Computed values

r²SCAN+U predicts that orthorhombic AgF$_3$Fe (#63) has a calculated smallest direct gap of 1.12 eV.
HSE06 hybrid DFT gives CuHgSBr (Pmma) a calculated smallest direct gap of 1.95 eV.
HSE06 hybrid DFT gives orthorhombic lithium oxide (#62) a calculated smallest direct gap of 7.48 eV.
r²SCAN+D4 gives orthorhombic AlNb$_2$O$_6$ (#65) a calculated smallest direct gap of 0.47 eV.
r2SCAN meta-GGA gives hexagonal CsLuSe$_2$ (#194) a calculated smallest direct gap of 2.94 eV.
r²SCAN+rVV10 predicts that monoclinic Br$_2$ClCrCs (#9) has a calculated smallest direct gap of 0.32 eV.
HSE06 hybrid DFT gives tetragonal Ba$_2$BeBiN (#84) a calculated smallest direct gap of 0.65 eV.
HSE06 hybrid DFT gives orthorhombic K$_2$PdSb$_2$ (#63) a calculated smallest direct gap of 1.48 eV.
HSE06 hybrid DFT predicts that delafossite CuAlO2 (R-3m) has a calculated smallest direct gap of 4.00 eV, a ρ of 5.11 g/cm^3 and a signed distance to the hull of all other phases (positive above) of -35 meV/atom. Experiment gives it a density of 5.104 g/cm³ (rhombohedral, X-ray).
HSE06 hybrid DFT predicts that K2ZrSnS4 (P2/c) has a calculated smallest direct gap of 1.94 eV.
HSE06 hybrid DFT gives monoclinic indium(III) telluride (#12) a calculated smallest direct gap of 1.30 eV. In the lab, In2Te3 (F-43m) shows a smallest direct gap of 1.14 eV (298 K).
HSE06 hybrid DFT gives Rb2TlLuF6 (P21) a calculated smallest direct gap of 6.16 eV.
HSE06 hybrid DFT predicts that tetragonal Be$_4$KP$_3$ (#123) has a calculated smallest direct gap of 1.65 eV.
HSE06 hybrid DFT gives CuTe2Cl (P21/c) a calculated smallest direct gap of 1.61 eV.
HSE06 hybrid DFT gives cubic BaKSb (#216) a calculated smallest direct gap of 1.94 eV.
HSE06+D3 predicts that PdPtBr4 (P-1) has a calculated smallest direct gap of 1.80 eV, a calculated E$_g$ (with SOC) of 1.37 eV, a ρ of 6.95 g/cm^3 and a signed distance to the hull of all other phases (positive above) of 7 meV/atom.
HSE06 hybrid DFT gives orthorhombic AuGaTe$_2$ (#72) a calculated smallest direct gap of 0.34 eV.
HSE06 hybrid DFT gives Ba2PbPoO6 (C2/m) a calculated smallest direct gap of 2.11 eV, a ρ of 8.08 g/cm^3 and a signed distance to the hull of all other phases (positive above) of -5 meV/atom.
HSE06 hybrid DFT predicts that KPdAlCl₆ (P1̄) has a calculated smallest direct gap of 2.74 eV.
DFT (PBE) gives rhombohedral scandium sulfate (#155) a calculated smallest direct gap of 4.43 eV.
r2SCAN meta-GGA predicts that monoclinic ordered ZnSiAs$_{1.5}$P$_{0.5}$ (#5) has a calculated smallest direct gap of 1.43 eV.
HSE06 hybrid DFT predicts that hexagonal cesium lead fluoride (#194) has a calculated smallest direct gap of 4.85 eV, a ρ of 5.05 g/cm^3 and a signed distance to the hull of all other phases (positive above) of 156 meV/atom. In the lab, CsPbF3 (Pm-3m) shows a density of 6 g/cm³.
HSE06 hybrid DFT predicts that monoclinic K$_2$Pt$_3$S$_8$Si$_2$ (#12) has a calculated smallest direct gap of 3.10 eV.
HSE06 hybrid DFT gives tetragonal Rb₂KInF₆ a calculated smallest direct gap of 7.81 eV.